Calculated properties

r2SCAN+rVV10 predicts that pretulite (ScPO4) has a ΔE_f of -3.2 eV/atom. HSE06, of the electrons alone, at long wavelengths gives orthorhombic CaZnO2 [Pmc21, orthorhombic] a n_max − n_min of 0.068 and a n of 1.817. r2SCAN+rVV10 gives LiCuGa2Te4 [I-4] a density ρ of 5.35 g/cm^3, a signed distance to the hull of all other phases (positive above) of 10 meV per atom and a cohesive energy of the solid of 3.24 eV/atom. r2SCAN+rVV10 predicts that ScMg2Sn [P4/mmm] has a hyperbolic bandwidth of 0.00 eV, a C*_ab of 2, a CIE L* of 77.2, a CIELAB a* of -1, a CIELAB yellow-blue coordinate b* of -2 and a lowest plasma energy E_p over electric-field directions of 4.35 eV. optB86b-vdW gives monoclinic NOF [P21/m, monoclinic] a density ρ of 1.92 g/cm^3 and a signed distance to the hull of all other phases (positive above) of 6 meV per atom. Experiment gives NOF (solid) a density of 1.719 g/cm³ (solid, below melting point). Boltzmann equation in the hybrid HSE06 gives orthorhombic SrHfO3 [Pnma, orthorhombic] a relative coherence contribution to the lattice thermal conductivity at room temperature (HSE06) of 11.97 %, a max/min LTC anisotropy at room temperature (DFT-HSE06 + BTE) of 1.04, a HSE06-BTE phonon thermal conductivity at room temperature, minimised over all directions of 4.33 W/(m K), a mean relative phonon linewidth at room temperature (HSE06) of 2.8 % and an average κ_L at room temperature (HSE06, BTE) of 4.42 W/(m K). In experiments on it, the thermal conductivity is 4.54 W/(m K) (orthorhombic perovskite, ceramic, 298 K, 91% dense, laser flash). full matrix elements in PBEsol, on HSE06's bands gives orthorhombic ZnAl2GeN4 [Pmn21, orthorhombic] (carriers: both) a μ_e from full e–ph matrix elements of 770 cm² V⁻¹ s⁻¹ and a hole mobility μ_h (full matrix elements) of 33 cm² V⁻¹ s⁻¹. r2SCAN gives orthorhombic Sc5Ir2Ga5 [Immm, orthorhombic] a mean atomic volume of 18 Å^3/atom. r2SCAN with independent particles and HSE06's gap, at long wavelengths gives triclinic InSe3 [P1, triclinic] a zero-frequency birefringence at the independent-particle level of 0.397 and a zero-frequency IPA refractive index n(0) of 2.90. r2SCAN gives orthorhombic ScTi2Sn [Cmcm, orthorhombic] a shear modulus of elasticity of 54 GPa and a Young's modulus E of 135 GPa. r2SCAN predicts that In2V2O7 [C2/m] has a shear modulus of elasticity of 50 GPa and a Young's modulus E of 134 GPa. HSE06 gives tetragonal ordered AlSb0.5P0.5 [I-42d, tetragonal] a computed minimum direct band gap of 1.79 eV.